Relaxed structures from a DFT study of the recoil ejection of AlF from the surface of initially bare Al(110), then modified (added F: 6.7 per nm²)

They can include metastable forms, forms that only their symmetry keeps from distorting, and reference structures, such as a clean host or a free molecule. Many lattices were held, and may come from another functional. Learned potentials proposed many of the starting structures, and made any amorphous part.

A slab (64 Al and 6 F atoms), relaxed in r2SCAN with the first 24 atoms held:
70
Lattice="11.281 0 0 0 7.9769 0 0 0 27.7" pbc="T T F"
Al 1.41 1.994 2
Al 4.23 1.994 2
Al 7.051 1.994 2
Al 9.871 1.994 2
Al 1.41 5.983 2
Al 4.23 5.983 2
Al 7.051 5.983 2
Al 9.871 5.983 2
Al 0 0 3.41
Al 2.82 0 3.41
Al 5.641 0 3.41
Al 8.461 0 3.41
Al 0 3.988 3.41
Al 2.82 3.988 3.41
Al 5.641 3.988 3.41
Al 8.461 3.988 3.41
Al 1.41 1.994 4.82
Al 4.23 1.994 4.82
Al 7.051 1.994 4.82
Al 9.871 1.994 4.82
Al 1.41 5.983 4.82
Al 4.23 5.983 4.82
Al 7.051 5.983 4.82
Al 9.871 5.983 4.82
Al 2.824 0.005 6.233
Al 11.277 0.005 6.231
Al 2.819 3.99 6.247
Al 8.456 3.992 6.226
Al 11.273 3.996 6.249
Al 5.649 0.012 6.258
Al 8.465 0.006 6.285
Al 5.642 3.989 6.262
Al 1.412 1.99 7.722
Al 4.238 1.991 7.743
Al 7.052 2.009 7.743
Al 9.866 1.996 7.727
Al 1.418 5.996 7.706
Al 4.237 5.988 7.721
Al 7.043 6.011 7.722
Al 9.864 5.998 7.716
Al 0.017 0.024 9.102
Al 2.828 0.028 9.129
Al 2.808 3.953 9.133
Al 8.458 3.987 9.096
Al 11.247 3.986 9.125
Al 8.449 0.041 9.191
Al 5.661 0.063 9.194
Al 5.665 3.953 9.159
Al 4.185 5.944 10.542
Al 1.367 5.985 10.515
Al 7.062 5.996 10.511
Al 9.88 1.965 10.604
Al 9.839 6.056 10.578
Al 1.434 1.974 10.661
Al 4.205 1.992 10.834
Al 7.095 1.951 10.81
Al 8.506 4.045 11.838
Al 11.242 4.016 11.85
Al 2.711 4.064 11.947
Al 5.698 4.092 11.929
Al 2.733 7.853 11.944
Al 11.276 7.961 11.856
Al 5.584 7.81 11.951
F 6.965 0.898 12.391
F 5.439 4.674 13.647
F 2.995 7.168 13.642
F 5.442 7.156 13.632
F 2.998 4.666 13.656
Al 4.211 5.921 14.159
F 4.227 5.95 15.799
